First-principles data

Within HISS, a (11-20) slab of Cd3STe2 [P3m1] (t_film = 6.6 Å) is found to have a computed energy gap of 2.63 eV.
MoRuRhCo [Pmm2] was studied in DFT (PBEsol), where its DOS within ~0.4 eV of EF equals 0.883 states/eV per atom and its energy relative to the composition-weighted average of MoRu2Co and MoRh2Co in their Pmm2 forms equals -10.31 meV per atom.